| compound | space group | case | measured | theory | remark | result |
|---|---|---|---|---|---|---|
| monoclinic AgWP2O8 | C2/m, monoclinic | - | - | r2SCAN+U and HSE06 | - | electronic permittivity 3.21; ionic permittivity 5.57; refractive index 1.79; birefringence 0.121; reflectance below the gap 0.080; electronic polarisability 17.4 Å³ per formula unit |
| rhombohedral sodium indate (NaInO2) | R-3m, rhombohedral | - | - | r2SCAN | - | electron Frohlich coupling 1.41; electron polaron binding 94 meV; electron polaron mass 0.39 m_e; hole Frohlich coupling 4.84; hole polaron binding 338 meV; hole polaron mass 16 m_e |
| tetragonal Cu2TiP | I41/amd, tetragonal | - | - | r2SCAN | - | highest mode slope 3.8 cm-1/GPa; highest mode Gruneisen parameter 1.74; least Gruneisen parameter of modes from 50 cm-1 1.74; bulk modulus 167 GPa |
| orthorhombic AlSr2Si3 | Imm2, orthorhombic | - | - | r2SCAN | - | phonon energy below which half of the resistivity at 77 K lies 15 meV |
| trigonal RhCoAgF6 | P312, trigonal | - | - | r2SCAN+U and HSE06 | - | static dielectric constant 5.3 |
| orthorhombic ZnK2Si2O6 | C2221, orthorhombic | - | - | r2SCAN | - | largest shear thickness coupling k2 1.8 %; largest clamped film e31f 0.24 C/m²; largest harvesting figure 0.89 GPa |
| h-boron nitride | - | T/K = 300 | thermal conductivity 57 W/(m K) (hexagonal, ceramic, 298 K) | r2SCAN+rVV10 | - | lattice thermal conductivity 240 W/(m K); isotopically pure lattice thermal conductivity 290 W/(m K); lattice thermal conductivity in 100 nm grains 110 W/(m K); lattice thermal diffusivity 130 mm²/s; isochoric heat capacity 1.82 MJ/(m³ K); heat capacity weighted anharmonic linewidth percent of frequency 0.43 |
| triclinic WSrN3 | P1, triclinic | T/K = 600 | - | r2SCAN | - | frequency below which heat is carried (50%) 64 cm-1; frequency below which heat is carried (90%) 155 cm-1 |
| δ-Y2S3 | P21/m | - | - | r2SCAN | - | strongest infrared line 218 cm-1; strongest infrared line's intensity 548 km/mol; total infrared intensity 2761 km/mol; highest polar longitudinal frequency 365 cm-1 |
| Ruddlesden–Popper Ta2SrLi2O7 | Cmcm, orthorhombic | - | - | r2SCAN | - | mean on site force constant (Li) 52 N/m; mean on site force constant (Sr) 114 N/m; mean on site force constant (Ta) 528 N/m; mean on site force constant (O) 217 N/m |
| trigonal InScAg2O4 | P-3m1, trigonal | - | - | r2SCAN+SOC | The undoped crystal's own electrons and holes change the coefficient by 10 μV/K or more up to 10¹⁸ per cm³ at 900 K, and the second set's often at heavier doping and lower temperature too. Those values hang on the gap, and on giving electrons and holes the same relaxation time. r2SCAN usually makes a gap too narrow. HSE06 gives these bands a gap of 2.16 eV | undoped carriers of each sign (900 K) 8.6e+16 per cm³ |
| ReO3-type uranium trioxide | - | hole carriers | - | HSE06+SOC | - | Seebeck coefficient at 900 K (doping 1e+18 per cm³) 657 μV/K; Seebeck coefficient at 900 K (doping 1e+19 per cm³) 459 μV/K; Seebeck coefficient at 900 K (doping 1e+20 per cm³) 266 μV/K; Seebeck coefficient at 900 K (doping 1e+21 per cm³) 103 μV/K |
| monoclinic CoCaSi2O6 | C2/c, monoclinic | - | - | r2SCAN+U | - | highest phonon frequency 1143 cm-1; highest longitudinal phonon frequency at gamma 1118 cm-1; mean phonon frequency 462 cm-1; Debye temperature of the mean phonon frequency 886 K; widest phonon gap 156 cm-1; zero point energy 85.9 meV/atom |
| wurtz-stannite MgCu2SiS4 | - | - | - | r2SCAN | - | electron Frohlich coupling 0.379; electron polaron binding 18 meV; electron polaron mass 0.30 m_e; hole Frohlich coupling 0.804; hole polaron binding 39 meV; hole polaron mass 1.3 m_e |
| trigonal Sn3SeS2 | P-3m1, trigonal | free carriers (electrons) | - | HSE06+SOC | - | Seebeck coefficient at 300 K (doping 1e+18 per cm³) -210 μV/K; Seebeck coefficient at 300 K (doping 1e+19 per cm³) -244 μV/K; Seebeck coefficient at 300 K (doping 1e+20 per cm³) -81 μV/K; Seebeck coefficient at 300 K (doping 1e+21 per cm³) -25 μV/K |
| orthorhombic GeSeS | Pmm2, orthorhombic | - | - | r2SCAN+SOC | The undoped crystal's own electrons and holes change the coefficient by 10 μV/K or more up to 10¹⁸ per cm³ at 300 K, up to 10¹⁹ at 600 K and up to 10²⁰ at 900 K, and the second set's often at heavier doping and lower temperature too. Those values, of which some even have their sign reversed, hang on the gap, and on giving electrons and holes the same relaxation time. r2SCAN usually makes a gap too narrow. HSE06 gives these bands a gap of 0.92 eV | undoped Seebeck coefficient (300 K) -181 μV/K; undoped Seebeck coefficient (600 K) -110 μV/K; undoped Seebeck coefficient (900 K) -92 μV/K |
| monoclinic FeAlO5P | P21/c, monoclinic | - | - | r2SCAN+U and HSE06 | - | highest polar longitudinal frequency 1221 cm-1 |
| hexagonal diamond silicon | P63/mmc, hexagonal | - | - | r2SCAN | - | compliances at 0 K (S11 + S12) 4.22 1/TPa; compliances at 0 K (S13) -0.66 1/TPa; compliances at 0 K (S33) 4.69 1/TPa |
| 9R-barium metasilicate | - | hole carriers | - | r2SCAN+SOC | - | Seebeck coefficient at 900 K (doping 1e+18 per cm³) 741 μV/K; Seebeck coefficient at 900 K (doping 1e+19 per cm³) 543 μV/K; Seebeck coefficient at 900 K (doping 1e+20 per cm³) 346 μV/K; Seebeck coefficient at 900 K (doping 1e+21 per cm³) 164 μV/K |
| triclinic strontium hydrogen selenite (Sr(HSeO3)2) | P-1, triclinic | - | - | r2SCAN+rVV10 | without LO-TO splitting | highest zone-center phonon 3282 cm-1 |
| GaAl2VO6 | R3 | at 600 K | - | r2SCAN+U | - | median free path (heat carriers) 18 nm; median speed (heat carriers) 4.8 km/s; median lifetime (heat carriers) 3.3 ps |
| monoclinic PtSiSb | P21/c, monoclinic | T/K = 300 | - | r2SCAN | - | lattice thermal conductivity within one 100 nm grain (a) 8.2 W/(m K); lattice thermal conductivity within one 100 nm grain (b) 11 W/(m K); lattice thermal conductivity within one 100 nm grain (c) 8.8 W/(m K) |
| orthorhombic InCuTeS | I212121, orthorhombic | hole carriers | - | r2SCAN+SOC | The undoped crystal's own electrons and holes change the coefficient by 10 μV/K or more up to 10¹⁸ per cm³ at 300 K, up to 10¹⁹ at 600 K and up to 10²⁰ at 900 K, and the second set's often at heavier doping and lower temperature too. Those values, of which some even have their sign reversed, hang on the gap, and on giving electrons and holes the same relaxation time. r2SCAN usually makes a gap too narrow. HSE06 gives these bands a gap of 0.71 eV | highest power factor over relaxation time (300 K) 11 ×10¹⁰ W/(m K² s); highest power factor over relaxation time (600 K) 34 ×10¹⁰ W/(m K² s); highest power factor over relaxation time (900 K) 53 ×10¹⁰ W/(m K² s) |
| orthorhombic BaZn2B2O6 | P212121, orthorhombic | - | - | r2SCAN | - | mean phonon frequency (Ba) 90 cm-1; mean phonon frequency (Zn) 189 cm-1; mean phonon frequency (B) 893 cm-1; mean phonon frequency (O) 484 cm-1 |